We ran HSE06@PBE on Cd₅ZnS₅Se (P2, No. 3) and found that its theoretical smallest direct gap is 1.952 eV.